Computed values

Calculations on an O atom (bonded to 4 In; 3.60 Å from the defect) at an O vacancy (charge 0; the missing O was bonded to 4 In; nearest metals In at 2.2 Å, In at 2.2 Å, In at 2.4 Å, In at 2.4 Å and In at 3.1 Å) in amorphous phase of In-Ga-Zn-O with 4:2:3 cation stoichiometry with DFT-r2SCAN (remark: not checked against measurements; a learned potential made the glass; with the core hole its sign may differ) yield an initial-state O 1s binding-energy shift (relative to its element's mean in the defect-free film) of -0.14 eV and an initial-state O 1s binding-energy shift (relative to the same atom without the defect) of -0.21 eV. Calculations on an O atom (bonded to 2 In and 1 Ga; 3.80 Å from the defect) at interstitial H (charge -1; as a hydroxyl; nearest metals Zn at 2.3 Å, Ga at 2.4 Å, Ga at 2.4 Å, In at 2.8 Å and In at 2.9 Å) in amorphous phase of In-Ga-Zn-O with 2:2:1 cation stoichiometry with DFT-r2SCAN (remark: not checked against measurements; a learned potential made the glass; it may ionize in a larger cell; metals trap two of the electrons, and in HSE06 such forms are almost never as stable as charge +1; without the cell's charged background, about 0.2 eV higher per unit of positive charge; with the core hole its sign may differ) yield an initial-state O 1s binding-energy shift (relative to its element's mean in the defect-free film) of -0.25 eV and an initial-state O 1s binding-energy shift (relative to the same atom without the defect) of -0.01 eV. With DFT-r2SCAN, we obtain for an O atom (bonded to 2 In and 1 Ga; 3.00 Å from the defect) at an O vacancy holding one H (charge -1; as H on metal; the missing O was bonded to 2 In, 1 Ga and 1 Zn; nearest metals Ga at 2.1 Å, In at 2.1 Å, Zn at 2.4 Å, In at 2.5 Å and In at 3.6 Å) in amorphous phase of In-Ga-Zn-O with 3:2:1 cation stoichiometry (remark: not checked against measurements; a learned potential made the glass; metals trap two of the electrons, and in HSE06 such forms are almost never as stable as charge +1; includes a lasting rearrangement of the glass; without the cell's charged background, about 0.2 eV higher per unit of positive charge; with the core hole its sign may differ) an initial-state O 1s binding-energy shift (relative to its element's mean in the defect-free film) of 0.01 eV and an initial-state O 1s binding-energy shift (relative to the same atom without the defect) of -0.33 eV. Calculations on an O atom (bonded to 1 In, 1 Ga and 1 Zn; to 1 In, 1 Ga and 2 Zn without the defect; 3.38 Å from the defect) at an O vacancy holding one H (charge +1; as H on metal; the missing O was bonded to 2 Ga and 2 Zn; nearest metals Zn at 1.6 Å, Zn at 2.2 Å, Ga at 2.3 Å, Ga at 2.6 Å and Ga at 3.5 Å) in a-InGaZnO4 model prepared by cooling at 3 K/ps with DFT-r2SCAN (remark: not checked against measurements; a learned potential made the glass; without the cell's charged background, about 0.2 eV higher per unit of positive charge; with the core hole its sign may differ) yield an initial-state O 1s binding-energy shift (relative to its element's mean in the defect-free film) of 0.14 eV and an initial-state O 1s binding-energy shift (relative to the same atom without the defect) of -0.14 eV.